DFT results

Formula & Case & Method & Remark & Result \\
\hline
amorphous indium gallium zinc oxide with an atomic ratio of In:Ga:Zn = 2:1:3 & Zn atom (bonded to 4 O; 3.97 Å from the defect) at interstitial H (charge +1; as a hydroxyl; nearest metals Zn at 2.4 Å, In at 2.7 Å, In at 2.7 Å, Zn at 2.9 Å and Zn at 3.0 Å) & r²SCAN & such values missed their lab check; a learned potential made the glass & zinc-67 quadrupolar coupling C_Q 15.2 MHz; electric-field-gradient (EFG) asymmetry η 0.75 \\
amorphous gallium-zinc oxide (1:2 Ga:Zn) & Zn atom (bonded to 3 O at 1.83 to 1.94 Å), quenched sample no. 4, free of defects & LAK on r²SCAN geometries & such values missed their lab check; a learned potential made the glass & zinc-67 quadrupolar coupling C_Q 54.1 MHz \\
amorphous indium gallium zinc oxide with an atomic ratio of In:Ga:Zn = 1:1:2 & Zn atom (bonded to 4 O; 2.35 Å from the defect) at an O vacancy with one H 3.1 Å away (charge -1; as H on metal; the missing O was bonded to 1 In, 1 Ga and 2 Zn; the metals nearest to the vacant site are In at 1.7 Å, In at 2.1 Å, Zn at 2.2 Å, Ga at 2.7 Å and Zn at 3.2 Å) & r²SCAN & such values missed their lab check; a learned potential made the glass; metals trap two of the electrons, and in HSE06 such forms are almost never as stable as charge +1; includes a lasting rearrangement of the glass & zinc-67 quadrupolar coupling C_Q 29.9 MHz; electric-field-gradient (EFG) asymmetry η 0.55 \\
amorphous In-Zn oxide (In:Zn = 1:2) & Zn atom (bonded to 4 O; 2.09 Å from the defect) at an O vacancy holding one H (charge +1; as H on metal; the missing O was bonded to 5 Zn; nearest metals Zn at 1.9 Å, Zn at 2.0 Å, Zn at 2.1 Å, Zn at 2.4 Å and Zn at 2.5 Å) & LAK on r²SCAN geometries & such values missed their lab check; a learned potential made the glass & zinc-67 quadrupolar coupling C_Q 23.3 MHz \\
amorphous InGaZnO4 & Zn atom (bonded to 4 O; 3.39 Å from the defect) at an O vacancy with one H 3.5 Å away (charge -1; as H on metal; the missing O was bonded to 3 In and 1 Zn; the metals nearest to the vacant site are Zn at 1.5 Å, Zn at 1.7 Å, Zn at 1.8 Å, Zn at 2.4 Å and Zn at 3.2 Å) & HSE06 on r²SCAN geometries & such values missed their lab check; a learned potential made the glass; metals trap two of the electrons, and in HSE06 such forms are almost never as stable as charge +1; includes a lasting rearrangement of the glass & zinc-67 quadrupolar coupling C_Q -20.2 MHz \\
amorphous Ga-Zn oxide (Ga:Zn = 1:5) & Zn atom (bonded to 4 O at 1.97 to 2.15 Å), defect-free, quenched sample 5 & LAK on r²SCAN geometries & such values missed their lab check; a learned potential made the glass & zinc-67 quadrupolar coupling C_Q 29.2 MHz \\
amorphous In-Ga-Zn oxide (In:Ga:Zn = 1:3:6) & Zn atom (bonded to 5 O; 3.50 Å from the defect) at an O vacancy with one H 2.9 Å away (charge -1; as H on metal; the missing O was bonded to 1 Ga and 2 Zn; the metals nearest to the vacant site are Ga at 1.5 Å, Zn at 1.7 Å, Zn at 1.8 Å, Zn at 2.7 Å and Ga at 3.3 Å) & LAK on r²SCAN geometries & such values missed their lab check; a learned potential made the glass; metals trap two of the electrons, and in HSE06 such forms are almost never as stable as charge +1; the sign means little, as η is near 1 & zinc-67 quadrupolar coupling C_Q 13.6 MHz \\
amorphous indium gallium zinc oxide with an atomic ratio of In:Ga:Zn = 1:4:1 & Zn atom (bonded to 4 O; 2.94 Å from the defect) at an O vacancy holding two H (charge 0; as two H on metals; the missing O was bonded to 1 In, 1 Ga and 1 Zn; nearest metals Zn at 2.1 Å, Ga at 2.2 Å, In at 2.6 Å, Ga at 2.8 Å and Zn at 3.1 Å) & r²SCAN & such values missed their lab check; a learned potential made the glass & zinc-67 quadrupolar coupling C_Q 9.5 MHz; electric-field-gradient (EFG) asymmetry η 0.88 \\
amorphous indium gallium zinc oxide with an atomic ratio of In:Ga:Zn = 2:3:1 & Zn atom (bonded to 4 O at 1.91 to 2.04 Å), quenched sample no. 4, free of defects & r²SCAN with semicore states & such values missed their lab check; a learned potential made the glass & zinc-67 quadrupolar coupling C_Q 21.2 MHz \\
amorphous indium-zinc oxide (1:3 In:Zn) & Zn atom (bonded to 4 O; 1.95 Å from the defect) at an O vacancy (charge +2; the missing O was bonded to 4 Zn; nearest metals Zn at 1.9 Å, Zn at 2.1 Å, Zn at 2.4 Å, Zn at 2.9 Å and Zn at 2.9 Å) & r²SCAN & such values missed their lab check; a learned potential made the glass; the sign means little, as η is near 1 & zinc-67 quadrupolar coupling C_Q 20.3 MHz; electric-field-gradient (EFG) asymmetry η 0.99 \\
amorphous indium-zinc oxide (2:1 In:Zn) & Zn atom (bonded to 4 O; 2.68 Å from the defect) at an O vacancy (charge 0; the missing O was bonded to 3 In and 1 Zn; nearest metals In at 1.6 Å, In at 2.1 Å, In at 2.4 Å, Zn at 2.7 Å and In at 3.7 Å) & r²SCAN & such values missed their lab check; a learned potential made the glass; it may ionize in a larger cell & zinc-67 quadrupolar coupling C_Q 35.4 MHz; electric-field-gradient (EFG) asymmetry η 0.59 \\
amorphous Ga-Zn oxide (Ga:Zn = 1:1) & Zn atom (bonded to 4 O; 4.00 Å from the defect) at interstitial H (charge -1; as H on metal; nearest metals Ga at 1.6 Å, Zn at 2.1 Å, Ga at 2.9 Å, Zn at 3.0 Å and Zn at 3.3 Å) & r²SCAN & such values missed their lab check; a learned potential made the glass; usually not the lowest form at this charge & zinc-67 quadrupolar coupling C_Q 7.5 MHz; electric-field-gradient (EFG) asymmetry η 0.89 \\